{"formula": "stannite SnCdAg2Se4", "case": "Bi atom occupying a Se lattice site, 1 in 20", "xc": "DFT-PBEsol", "substitutional energy [eV]": 1.41}